| formula | case | method | remark | O K-edge σ_abs at peak 1 of 3 [Mb] | oxygen K-edge photoabsorption cross section at peak 2 of 3 [Mb] | σ_peak (O K-edge XAS, peak 3 of 3) [Mb] |
|---|---|---|---|---|---|---|
| InGaZnO4 with an amorphous structure | O atom (neighbours Ga at 1.83 Å (which has 4 O), Zn at 1.90 Å (4 O), In at 2.17 Å (5 O)), pristine structure from quench run 4, 1 eV line broadening, absolute energy scale set by the measured peak of ZnO | r2SCAN with half a core hole | not checked against measurements; a learned potential made the glass | 1.06 | 1.22 | 0.41 |